Calculated properties

When triclinic NbSe8TaTiV in P-1, triclinic is calculated with r2SCAN (remark: doubtful: it includes the strain energy of another functional's geometry), the ΔH_mix relative to Nb2TiVSe8 (C2/m) and Ta2TiVSe8 (C2/m) is -0.089 meV/atom.